Calculated properties

Crystal & Symmetry & Functional & Remark & Result \\
\hline
hexagonal gold(I) chloride & P6$_{3}$/mmc, no. 194 & HSE06 & - & calculated smallest direct gap 0.814 eV \\
hexagonal WMo$_{3}$N$_{4}$ & P-6m2, no. 187 & PBE & doubtful: it includes the strain energy of another functional's geometry & formation energy -0.3 eV/atom \\
orthorhombic PbSi$_{2}$Ge$_{3}$ & C222$_{1}$, no. 20 & PET-MAD-S 1.6 (machine-learned potential) & - & volume 24 Å³/atom \\
RbAsF6 & R-3 & PBE & - & volume 18 Å³/atom \\